Computed values

[HSE06 on r2SCAN geometries] amorphous InGaZnO4 (cooled at 3 K/ps), O atom (bonded to 2 In and 1 Ga at 1.85 to 2.16 Å), defect-free, quenched sample 2 (remark: such values missed their lab check; a learned potential made the glass): nuclear quadrupole coupling constant C_Q of ¹⁷O = -3.96 MHz
[rev-vdW-DF2] AlH(CH3CH(CH3)O) adsorbed on Al-terminated γ-TiAl(110): intramolecular Al–H bond length of the adsorbed species = 1.61 Å
[RPBE//rev-vdW-DF2] the reaction cyclo[C(CHC)CCCHCH]* → CCHCHC(C)CHC* on Ir(111) (remark: the saddle has no imaginary mode on a rigid slab; DFT didn't follow the whole path): forward activation barrier from the adsorbed reactant = 0.26 eV
[DD-r2SCAN] 4H-SiC [P63mc, #186], interstitial tantalum atom (Ta_i), net magnetization 1 μB (q = 0), 0 μB (q = -1) (remark: such values missed their lab check): vertical emission energy for radiative electron capture at charge state 0 = 0.18 eV, vertical photoionization energy for electron emission from charge state -1 = 0.98 eV, vertical emission energy for radiative capture of a hole by the defect in charge state -1 = 2.52 eV, vertical photoionisation energy for hole release from charge state 0 = 3.32 eV
[r2SCAN-D4/SMD//B3LYP-D4 with no outer waters] aqueous conversion of [Co(OH)3(H2O)3] (octahedral, singlet) to [Co(OH)3(H2O)] (tetrahedral, quintet), balancing H2O in the liquid state (remark: not checked against measurements): standard free energy change ΔG° at 25 °C = -11.0 kJ mol⁻¹
[LAK on r2SCAN geometries] non-crystalline In–Ga–Zn oxide with [In]:[Ga]:[Zn] = 4:1:1, Ga atom (bonded to 4 O; 2.35 Å from the defect) at interstitial H (charge -1; as a hydroxyl; nearest metals Ga at 2.3 Å, In at 2.4 Å, In at 2.6 Å, Zn at 2.7 Å and In at 2.7 Å) (remark: such values missed their lab check; a learned potential made the glass; metals trap two of the electrons, and in HSE06 such forms are almost never as stable as charge +1): quadrupole interaction constant C_Q of the ⁷¹Ga nucleus = -21.6 MHz
[transition-state theory on RPBE//r2SCAN+rVV10] α-cristobalite SiO2(101) with 4.9 single silanols per nm², reaction O-SiH3* + O3 → O-SiH2(OOOH)* (oxidant's insertion; following O-H* + SiH3(NiPr2) → O-SiH3* + HNiPr2; the grafted Si is bonded to one O of the surface), 1.63 nm² cell (remark: not checked against measurements; one determinant describes ozone poorly): lg(r/s⁻¹) per free surface site, gas → TS, 1 Torr, 100 °C = -3.4, lg(r/s⁻¹) per free surface site, gas → TS, 1 Torr, 200 °C = -2.2, lg(r/s⁻¹) per free surface site, gas → TS, 1 Torr, 300 °C = -1.4, lg(r/s⁻¹) per free surface site, gas → TS, 1 Torr, 400 °C = -0.8
[TASK] near-interfacial V_O in an amorphous HfO2/In3GaZn2O8 bilayer, both layers amorphous, 6.6 Å deep in the a-In3GaZn2O8 layer measured from interface 2, bonded to 1 Ga, 1 In and 1 Zn (remark: one site in one model; shallow levels aren't counted; the defect moves or rebonds away from this site; a nearby site is lower; a lower state of another sort isn't counted; a lower structure may be missing): thermodynamically stable charge state with E_F at the valence band maximum of amorphous In3GaZn2O8 = 2 e, stable charge state with the Fermi level at the conduction band minimum of a-In3GaZn2O8 = 0.00 e
[transition-state theory on optB88-vdW//r2SCAN+rVV10] amorphous HfO2 with 6.7 OH per nm², reaction O-H* + Ta(NMe2)5 → O-Ta(NMe2)4* + HNMe2 (Ta(NMe2)5 = pentakis(dimethylamido)tantalum), 1.19 nm² cell, gas at 10 Pa (remark: r2SCAN+rVV10 missed its lab check on sticking probabilities; a lower, reacted state exists; an upper limit; no saddle was found; one patch of a glass that a learned potential made): log10 of the reactive uptake coefficient at 250 °C = 0.0
[HSE06 on r2SCAN geometries] a-Ga-Zn-O (cation ratio Ga:Zn = 1:5), H atom (neighbours Zn at 1.72 Å (which has 3 O); nearest O at 2.41 and 2.43 Å) with the most spin in its sphere at an O vacancy holding two H (charge +1; as two H on metals; the missing O was bonded to 2 Ga and 1 Zn; nearest metals Ga at 1.7 Å, Zn at 1.8 Å, Ga at 2.9 Å, Zn at 3.5 Å and Zn at 3.5 Å) (remark: a learned potential made the glass; this form is never the stable one in HSE06): isotropic hyperfine constant A_iso of ¹H = 945 MHz, A_min(¹H) (hyperfine principal value of smallest magnitude) = 944 MHz, ¹H HFCC (intermediate-magnitude principal component) = 944 MHz, largest-magnitude principal value of the ¹H hyperfine tensor = 947 MHz
[r2SCAN-D4//PBE0-D3(BJ)] gas-phase reaction LaCl3(NH3) → LaCl3 + NH3 (remark: not checked against measurements): bond dissociation energy at 298 K (as an enthalpy) = 113.0 kJ mol⁻¹
[rev-vdW-DF2] reaction MoCl5(g) + 13/2 SiH2I2(g) → MoSi2(s) + 5/4 SiCl4(g) + 13/4 SiI4(g) + 13/2 H2(g) (remark: this method missed its lab check, putting depositions too far uphill): electronic contribution to the reaction energy = -5.07 eV, thermodynamic driving force as ΔG of reaction at 200 °C, each gas at 1 bar = -6.19 eV, thermodynamic driving force as ΔG of reaction at 300 °C, each gas at 1 bar = -6.39 eV, thermodynamic driving force as ΔG of reaction at 400 °C, each gas at 1 bar = -6.59 eV
[rev-vdW-DF2] Ni in place of one Mo atom in the top plane of the stepped Mo(321) surface: height h of Ni above the top atoms of the bare surface = -0.18 Å, off-site displacement of Ni = 0.18 Å, d_min(Ni–Mo) = 2.42 Å, net Bader charge of Ni = -0.52 e, maximal displacement magnitude among host atoms = 0.07 Å
[HISS] O-site Cl in amorphous In-Ga mixed oxide ([In]:[Ga] = 1:5), O site with bonds to Ga (1.87, 1.89 Å) and In (2.13 Å) before defect formation, ε_F at the CBM, μ = ½E(Cl2) and ½E(O2) (remark: a learned potential made the glass; not checked against measurements; one site in one model; includes a lasting rearrangement of the glass): formation energy of the defect in the +1 charge state = 2.93 eV, formation energy of the defect in the -1 charge state = 2.94 eV
[rev-vdW-DF2//r2SCAN+rVV10] AlMe2Cl adsorbed on the bare GaP(110) surface, molecular adsorption, coverage 0.80 nm⁻² (remark: the same calculation in r2SCAN+rVV10 missed its lab check): binding energy relative to ½ (Me2AlCl)2 in the gas phase (negative = more stable than the free molecule) = -0.93 eV
[TASK] O-deficient site (V_O) with 2 H added, close to the a-HfO2/a-InGaZn4O7 interface, distance from interface 1 into the amorphous HfO2: 1.0 Å (remark: one site in one model; the passivant doesn't stay bonded at the defect; the defect moves or rebonds away from this site; its depth differs with its charge; the same calculation in HSE06 missed its lab check): defect level (+4/0) above E_V of a-InGaZn4O7 = 2.25 eV
[B3LYP-D4/C-PCM with no outer waters] Hg(OH)(H2O)2⁺ (aq), distorted T-shaped, singlet: bond distance d(O–H) for the H with the most positive atomic charge = 0.976 Å, zero-point energy = 159.4 kJ mol⁻¹, coordination number of the Hg center = 3
[r2SCAN+rVV10] LaLuO3 (4H), fully relaxed, space group P31c (remark: not checked against measurements; the 4H hexagonal cell is probably only metastable; the 4H hexagonal cell's phonons weren't tested): shortest lattice parameter = 5.872 Å, intermediate lattice parameter = 5.872 Å, maximum lattice parameter = 10.359 Å, V_cell/Z = 77.34 Å³, max. displacement from ideal site = 1.07 Å
[TASK] SiO2/Si(111) interface (model 2), Si dangling bond (backed by three Si, a centre of the Pb family) near the interface, z = 1.6 Å into Si, with z = 0 at interface 1 (remark: one site in one model; the same calculation in HSE06 failed its lab check): Hubbard U of the defect level, U_eff, with q = 0 as the middle charge state = 0.94 eV
[r2SCAN+rVV10] C2H6 adsorbed on bare Ge(100), with buckled dimers (p(2×2)), coverage 0.78 per nm², intact: deformation energy of the surface = 0.00 eV, E_def(adsorbate) = 0.00 eV, interaction energy (E_int) of the distorted fragments, adsorbate and surface = -0.28 eV, nonlocal vdW term of the adsorption energy = -0.17 eV
[r2SCAN] additional C atom in a-Ta2N, in one cell, at the highest saddle of the easiest endless path, with nearby atoms Ta 2.01, Ta 2.02, Ta 2.21, Ta 2.25, Ta 2.51 Å away (remark: a learned potential made the glass; no mode is imaginary here, as the unstable one also moves the host): vibrational frequency ν_min of C (lowest of 3 modes, fixed host) = 48 1/cm, median of the three carbon vibration frequencies in the frozen-host approximation = 581 1/cm, highest of the three normal-mode frequencies of carbon in a rigid host = 911 1/cm
[harmonic transition-state theory on rev-vdW-DF2] the reaction Cu(acac)2* + O* → Cu(CH3C(O)CHC(CH2)O)(acac)* + OH* on Cu(111), acac: acetylacetonate (remark: this method missed its lab check on barriers; the barrier may be too low, as DFT didn't follow the whole path): log10(k_rev/s⁻¹) at 300 °C, per site at unit coverages = 6.4
[B2GP-PLYP-D3(BJ)//ωB97X-D3(BJ)] electron-induced loss of a singly charged hydrogen cation from gas-phase GaHBr2 leaving neutral GaBr2 and 2 free electrons (remark: not checked against measurements): thermochemical threshold E_th(0 K) = 16.67 eV
[r2SCAN] ZnS [F-43m, #216], Co on Zn's site at the intrinsic stacking fault on (111), in the q = 0 charge state: cobalt Bader net charge at the nearest site to the fault plane = 0.97 e, d_NN(Co), site closest to fault plane = 2.302 Å, Q_Bader(Co), far from the fault = 0.96 e, shortest interatomic distance to Co at a site far from the fault = 2.301 Å, relaxation volume at a bulk-like site far from the fault plane = -2.1 Å³